Ti(CH3)(NH2)Cl3* → Ti(CH3)(NH)Cl3* + H* on N/Ti-terminated TiN(100)
functional: RPBE//rev-vdW-DF2
remark: this method puts whole depositions too far uphill
energy of reaction with all species adsorbed separately: 0.84 eV

amorphous Ta2O5 with 4.7 OH per nm², carrying the product of O-H* + Ru(dmbd)(CO)3 → O-Ru(CO)3(dmbd·H)*, reaction Ru(CO)3(dmbd·H)* + H2 → RuH(CO)3* + dmbd·H2, 1.27 nm² cell
functional: r2SCAN+rVV10
remark: not checked against measurements; one patch of a glass that a learned potential made; the precursor's own reaction is doubtful; the slab has a lower form
energy of the adsorbed products relative to the separated reactants: -0.12 eV
reaction energy from the separated reactants to the separated products: 0.86 eV
E(separated products) − E(separated reactants), with the surface annealed: 0.50 eV
desorption energy of the gaseous by-product: 0.98 eV

*CH3C(CH3)(O)N → *CH3C(CH3)O + *N over Cu(111)
functional: r2SCAN+rVV10//rev-vdW-DF2
remark: not checked against measurements
energy of reaction with all species adsorbed separately: 0.84 eV

the reaction (EtCp)* → cyclo[C(CHCH3)CHCHCHCH]* + H* on Rh(111)
functional: r2SCAN+rVV10//rev-vdW-DF2
remark: not checked against measurements; the slab's lower magnetic state isn't used
energy of reaction with all species adsorbed separately: -0.56 eV

Mo(110) with 8.0×10¹⁴ O/cm² on its terrace, etch step *MoO + *O → MoO2(g) (the Mo is an adatom, and takes O from the terrace), periodic surface cell, 1.12 nm² in area
functional: RPBE//r2SCAN+rVV10
remark: not checked against measurements; the initial surface has a lower form
E_rxn to the adsorbed product state: 0.14 eV
reaction energy with the product kept adsorbed in its lowest-energy geometry found: -0.45 eV

the reaction Ru(dmbd)(CO)3* + O* → Ru(CO)3* + CH3C(CH2)C(CH2)(CH3)O* on Ru(10-11), dmbd: 2,3-dimethylbutadiene
functional: r2SCAN+rVV10//rev-vdW-DF2
remark: this method puts whole depositions too far uphill; a ligand is bound by another atom than usual
energy of reaction with all species adsorbed separately: 0.85 eV

amorphous HfO2 with 6.7 OH/nm², reaction O-H* + Ru(EtCp)2 → O-Ru(EtCp)* + EtCpH (Ru(EtCp)2 = bis(ethylcyclopentadienyl)ruthenium) at a full inhibitor layer of bis(dimethylamino)dimethylsilane (bound by SiMe2(NMe2)2 + H* → SiC4H12N* + C2H7N; 1.7 per nm²), 1.19 nm² of surface per supercell
functional: optB88-vdW//r2SCAN+rVV10
remark: not checked against measurements; a surface atom is drawn up, over an unknown barrier; one patch of a glass that a learned potential made
energy of the adsorbed products relative to the separated reactants: 1.92 eV

the reaction AlCl3F* → AlCl3* + F* on Al-terminated RuAl(100)
functional: optB88-vdW//rev-vdW-DF2
remark: this method puts whole depositions too far uphill
energy of reaction with all species adsorbed separately: 0.34 eV

splitting of chemisorbed CHCHCH into adsorbed CHCHC and a hydrogen adatom on Si-terminated WSi2(112) with the tetragonal structure
functional: rev-vdW-DF2
remark: not checked against measurements
energy of reaction with all species adsorbed separately: -0.54 eV

CH2NH2* → CH2* + NH2* on the Si-terminated ZrSi2(021) surface (c < a < b)
functional: rev-vdW-DF2
remark: not checked against measurements
energy of reaction with all species adsorbed separately: -0.83 eV

amorphous SiO2 with 4.1 OH/nm², reaction [C2H3O2]* + Ru(PhEt)(Et-chd) → [C2H3O2]Ru(PhEt)* + Et-chd (Ru(PhEt)(Et-chd) = (1-ethyl-1,4-cyclohexadiene)(ethylbenzene)ruthenium) at a full inhibitor layer of acetic acid (bound by AcOH + OH* → C2H3O2* + H2O; 3.4 per nm²), less one molecule per cell,, 1.45 nm² of surface per supercell
functional: HSE06-D3(BJ)//r2SCAN+rVV10
remark: not checked against measurements; one patch of a glass that a learned potential made; the slab has a lower form
reaction energy from the separated reactants to the separated products: 2.43 eV

reaction Mo((CH3)3CN)2(N(CH3)2)(NH2)* + H* → Mo((CH3)3CN)2(NH2)* + HN(CH3)2* on Mo/N-terminated β-Mo2N(001)
functional: optB88-vdW//rev-vdW-DF2
remark: this method puts whole depositions too far uphill; the program warned about an electronic state
energy of reaction with all species adsorbed separately: 0.69 eV

amorphous Si40O40N18C10H14 cell representing SiOCN with 11 at.% H, reaction Si-N + HF → Si-F + H-N of one molecule with one Si-N bond, attack on one representative Si center with 1 O, 2 N and 1 C neighbors, breaking its 1.77 Å bond to the N that bridges 3 Si at 107° and 122° to that bond
functional: r2SCAN+rVV10
remark: this method missed its lab check on reaction energies; the glass is a bond-switching model; the molecule splits at another bond first; the attacked bond doesn't fully break
net reaction energy E_rxn (reference: molecule in vacuum and empty glass matrix, negative values favorable): 0.19 eV

bare W(110), reaction [C2H6N]* + Hf(OiPr)4 → OiPr* + [C2H6N]Hf(OiPr)3 (Hf(OiPr)4 = tetraisopropoxohafnium) at a full inhibitor layer of bis(dimethylamino)dimethylsilane (bound by SiMe2(NMe2)2 → SiC4H12N* + C2H6N*; 1.3 per nm²), 1.48 nm² cell
functional: rev-vdW-DF2//r2SCAN+rVV10
remark: not checked against measurements
reaction energy from the separated reactants to the separated products: 0.54 eV

hydrogen-passivated silicon (001) 2×1 surface at −1.5% strain parallel to the surface, reaction H* + H* → H2(g) (recombinative desorption) at neighbouring atoms of two dimers in one row (Si-H and Si-H), slab model with a 2.29 nm² lateral cell
functional: rev-vdW-DF2//r2SCAN+rVV10
remark: not checked against measurements
E_rxn to fully separated products: 2.26 eV
reaction energy ΔE before by-product desorption, products adsorbed: 2.18 eV
desorption energy of the gaseous product: 0.09 eV

dissociation of adsorbed IrF into adsorbed Ir and F on Ir(211) with 5.5 preadsorbed H atoms per nm², slab area 1.09 × 10⁻¹⁴ cm² per cell
functional: rev-vdW-DF2
remark: this method puts whole depositions too far uphill
energy of reaction with all species adsorbed separately: 0.91 eV

clean Ge(001)-2×1, with its top layer of As, reaction 2 As (top layer) → As2(g) + a dimer vacancy (desorption of a group V dimer) at the two atoms of one dimer (bare As and bare As), 2.56 nm² cell
functional: HSE06-D3(BJ)//r2SCAN+rVV10
remark: not checked against measurements; for the first to leave a perfect terrace
E_rxn to fully separated products: 5.69 eV

Pt(111) with 3.7×10¹⁴ O/cm² on its terrace, etch step *PtO + *O → PtO2(g) (the Pt is an adatom, and takes O from the terrace), periodic surface cell, 1.07 nm² in area
functional: RPBE//r2SCAN+rVV10
remark: not checked against measurements; its electronic state is in doubt
ΔE to the separated products: 0.08 eV

H/Si0.5Ge0.5(100)-(2×1) (two H per dimer, one on each atom), reaction Si-H* + SiH4 → Si-SiH3* + H2, 1.22 nm² of surface per supercell
functional: rev-vdW-DF2//r2SCAN+rVV10
remark: not checked against measurements; one random arrangement of the alloy; other bonds change too
energy of the adsorbed products relative to the separated reactants: -0.24 eV
reaction energy from the separated reactants to the separated products: -0.21 eV
desorption energy of the gaseous by-product: 0.03 eV

CCHCHCHCCC* → CCHCHCHC* + C2* on Al/Co-terminated CoAl(110)
functional: r2SCAN+rVV10//rev-vdW-DF2
remark: not checked against measurements; the energy of spin polarization is rev-vdW-DF2's; the program warned about an electronic state; the slab's lower magnetic state isn't used
energy of reaction with all species adsorbed separately: -0.68 eV

the reaction C2H4* + O* → CH2CH* + OH* on Co(0001)
functional: RPBE//rev-vdW-DF2
remark: not checked against measurements
energy of reaction with all species adsorbed separately: 0.39 eV

AlN(0001) with co-adsorbed H on surrounding sites, reaction SiH4(g) + NH2* → NH(SiH3)* + H2(g) (exchange with a surface group; the molecule's Si atom gives one of its own H atoms to the leaving group, and takes the surface's) at a surface Al atom, three out of four top-layer atoms carry H, as does an Al next to the site, 1.00 nm² simulation cell
functional: HSE06-D3(BJ)//r2SCAN+rVV10
remark: not checked against measurements; the surface rearranged as it relaxed
reaction energy from separated reactants to separated products: -0.51 eV

MgAl2O4 (amorphous), reaction Al-O + H2O → Al-OH + H-O of one molecule with one Al-O bond, at a 1.82 Å scissile bond chosen as representative, where the attacked aluminum has 5 O ligands and the leaving oxygen binds 2 Al and 1 Mg at 98° and 116° to the bond
functional: r2SCAN+rVV10
remark: this method missed its lab check on reaction energies; a learned potential made the glass; other bonds change too; the search is unsure in glasses with a metal; the molecule falls apart with no barrier; includes a lasting rearrangement of the glass
net reaction energy E_rxn (reference: molecule in vacuum and empty glass matrix, negative values favorable): 0.24 eV

reaction cyclo[C(CH2CH3)(SiH)CHCHCHCH]* → (EtCp)* + SiH* on Ni/Si-terminated NiSi(010) (axes b < a < c)
functional: optB88-vdW//rev-vdW-DF2
remark: not checked against measurements
energy of reaction with all species adsorbed separately: -0.37 eV